{"compound": "orthorhombic MgO5PdY2", "space_group": "Pna21", "method": "r2SCAN", "total magnetic moment per atom [μ_B/atom]": 0.0}
{"compound": "FeB3", "space_group": "P-6m2", "method": "r2SCAN", "mass density [g/cc]": 4.96, "formation energy with respect to competing phases [meV atom⁻¹]": 66, "crystal binding energy relative to isolated atoms [eV atom⁻¹]": 5.88, "total density of states (TDOS) at EF [per eV per atom]": 0.31}
{"compound": "orthorhombic CsI3Sr", "space_group": "Cmcm", "method": "r2SCAN", "total (electronic + ionic) dielectric constant": 6}
{"compound": "BiSb", "space_group": "C2/m", "system": "(100) surface", "method": "r2SCAN+D4", "vacuum work function [eV]": 4.1}
{"compound": "orthorhombic NbS4V", "space_group": "Pmma", "method": "HSE06+D3", "atomic volume [A^3/atom]": 17}
{"compound": "monoclinic As3Mn12NTe6", "space_group": "Cm", "method": "r2SCAN+rVV10", "atomic volume [A^3/atom]": 23}
{"compound": "trigonal S", "space_group": "P3121", "lab value": "S (native sulfur, Fddd): band gap 2.6 eV (approximate)", "method": "HSE06", "theoretical bandgap [eV]": 3.0}
{"compound": "orthorhombic Fe2MnSn", "space_group": "Cmcm", "system": "(001)-oriented surface", "method": "r2SCAN", "specific surface energy [J m-2]": 1.4}
{"compound": "trigonal Li2Sb2Te2Ti3", "space_group": "P-3m1", "method": "r2SCAN", "maximum local moment m_max [μ_B]": 1.23, "magnetization [T]": 0.00, "magnitude of the spin polarisation of the Fermi-level density of states [%]": 0.00, "lowest energy among non-FM spin configurations, referenced to FM [meV per magnetic atom]": -67}
{"compound": "triclinic NiO6SiW", "space_group": "P1", "method": "r2SCAN+U", "total magnetic moment per atom [μ_B/atom]": 0.0}
{"compound": "monoclinic La2O6TbTi", "space_group": "P21/c", "method": "r2SCAN+U", "atomic volume [A^3/atom]": 14}
{"compound": "perovskite BaS3Zr", "method": "r2SCAN+rVV10", "bulk elastic modulus [GPa]": 79}